Computed values

Calculations on Mo3SCl7 [Cm] with r²SCAN+U+rVV10 yield an in-plane electron effective mass of 1.9 m₀, an electron effective mass for density of states calculations of 3.9 m₀, a conduction band effective density of states N_c at 300 K of 1.9e+20 per cm³, a splitting between the lowest CB and the next like-spin CB of 0.06 eV, a hole effective mass m_h* of 4.6 m₀ and a m_h* (∥ layers) of 4.5 m₀.
Calculations on FrCrP2S7 [C2] with r²SCAN+rVV10 yield a V_zz(P) of 3.05 ×10²¹ V/m² and an asymmetry parameter η of the P EFG tensor of 0.29.
Calculations on CeVAsO [P4/nmm] with DFT-r2SCAN yield a magnitude of C_Q(As) of 23.2 MHz, a highest ν_NQR(As) of 11.8 MHz, a V_zz(O) of 1.03 ×10²¹ V/m², an asymmetry parameter η of the O EFG tensor of 0.19, a magnitude of C_Q(O) of 0.637 MHz and a highest ν_NQR(O) of 0.190 MHz.
Calculations on FeInCrF6 [C2] with r²SCAN+U shifted to the HSE06 gap yield a direct absorption onset at α = 1 μm⁻¹ of 3.94 eV, a calculated onset energy in excess of the band gap E_g of 0.75 eV, a direct absorption onset at α = 10 μm⁻¹ of 4.10 eV, an α_direct at λ = 589 nm of 0.00 per μm and an ideal solar cell efficiency for a 0.5 μm thick absorber with direct absorption only of 0.0 %.
Calculations on ScAg2Al [Fm-3m] with DFT-r2SCAN yield an avg. Bader charge (Sc) of 1.55 e, an avg. Bader charge (Ag) of -1.10 e and an avg. Bader charge (Al) of 0.65 e.
Calculations on ZrNbSi [I4/mmm] with DFT-r2SCAN yield an absorptive part ε_2 of the interband dielectric function averaged from 800 to 2500 nm of 34.
Calculations on Cu2HgS [I-42d] with DFT-r2SCAN yield an E_f of -0.09 eV/atom.
Calculations on LaAu4Al8Si [P4mm] with DFT-r2SCAN (remark: metallic, and in good metals electrons carry most of the heat) yield a bulk-to-shear modulus ratio of 2.14, a longitudinal speed of sound of 4.95 km s⁻¹, a transverse sound velocity of 2.66 km s⁻¹, an average elastic wave velocity v_m of 2.96 km s⁻¹, a T_Debye of 332 K and a minimum lattice thermal conductivity κ_min of 0.81 W/(m K).
With r²SCAN+rVV10, we obtain for C12H16AgClN4O6 [P-421c] a calculated min. direct gap of 5.32 eV.
With DFT-r2SCAN, we obtain for Mg2Cu3Si [P63/mmc] a Fermi-level DOS projected onto Cu 3d orbitals (per eV per Cu atom) of 0.066 and a Fermi-level DOS projected onto Si 3p orbitals (per eV per Si atom) of 0.40.
Calculations on RbMgScCl6 [P-31c] with r²SCAN+rVV10 yield a V_zz(Rb) of -2.86 ×10²¹ V/m², an asymmetry parameter η of the Rb EFG tensor of 0.00, a magnitude of C_Q(Rb) of 9.24 MHz, a highest ν_NQR(Rb) of 4.62 MHz, a V_zz(Mg) of -0.03 ×10²¹ V/m² and an asymmetry parameter η of the Mg EFG tensor of 0.00.
Calculations on La3PdGa3Ge2 [P-62m] with DFT-r2SCAN yield a real part of the dielectric function at 633 nm of 3.9 and an imaginary part of the dielectric function at 633 nm of 29.
With DFT-r2SCAN, we obtain for MgZrWO6 [P42nm] a cohesive energy with SOC of 6.49 eV/atom.
Calculations on Na2CaP2S6·8H2O [C2/c] with r²SCAN+rVV10 yield a bulk-to-shear modulus ratio of 2.47, a longitudinal speed of sound of 4.83 km s⁻¹, a transverse sound velocity of 2.48 km s⁻¹, an average elastic wave velocity v_m of 2.78 km s⁻¹, a T_Debye of 360 K and a minimum lattice thermal conductivity κ_min of 1.0 W/(m K).
Calculations on Ca2Au3Sb [Fmmm] with DFT-r2SCAN yield an unscreened Drude plasma frequency ħω_p of 3.54 eV, a lowest unscreened intraband plasma energy over electric-field directions of 1.26 eV, a lowest bulk plasmon energy of 11.48 eV, a Q_LSP (−ε′/ε″) at 633 nm of 0.03, a percentage of solar radiation absorbed by an opaque slab of 46 % and a luminous transmittance T_lum for a 10 nm thin film of 31 %.
Calculations on Tb3Pd7P4 [C2/m] with DFT-r2SCAN yield an elastic tensor component C44 of 67.6 GPa, an elastic tensor component C55 of 51.9 GPa, an elastic tensor component C66 of 62.1 GPa, an elastic tensor component C15 of -6.8 GPa, an elastic tensor component C25 of -3.0 GPa and an elastic tensor component C35 of 6.4 GPa.
Calculations on CuAu4Zn4 [I4/mmm] with DFT-r2SCAN yield a DOS(E_F) (with SOC) of 0.27 per eV per atom.
With r²SCAN + SOC, we obtain for Ca2InAlSe5 [Cmc21] a spin-orbit-induced spin splitting in the valence band of 11 meV and a conduction-electron spin splitting of 3 meV.
Calculations on NaTlZn2F6 [P4/mmm] with DFT-r2SCAN yield a first-neighbor distance r(Zn–F) of 1.98 Å, a first-neighbor distance r(Na–F) of 2.77 Å and a first-neighbor distance r(Tl–F) of 2.86 Å.
With r²SCAN+rVV10, we obtain for K3BeZr6Cl15 [C2/c] a hole effective mass along the c axis of 1.7 m₀, a b-axis hole effective mass of 2.1 m₀ and an effective hole mass m_h along the reciprocal axis a* of 26 m₀.
Calculations on NaCrF4 [P21/c] with r²SCAN+U yield an E_f of -3.06 eV/atom.
With r²SCAN+rVV10, we obtain for Rb2Te2 [P-62m] a splitting of the top two valence bands of 0.00 eV.
With DFT-r2SCAN, we obtain for Ba2Pd4PtSn3 [P-4m2] a mean Bader atomic volume of barium of 25.5 Å^3, a mean Bader atomic volume of palladium of 22.7 Å^3, a mean Bader atomic volume of platinum of 24.8 Å^3 and a mean Bader atomic volume of tin of 23.1 Å^3.
With r²SCAN+rVV10, we obtain for Tl2CrS3 [C2/c] an effective mass of holes at 25° to the c-axis of 0.37 m₀, an effective mass of holes in a direction inclined at 4° to [101] of 1.4 m₀ and a b-axis hole effective mass of 1.6 m₀.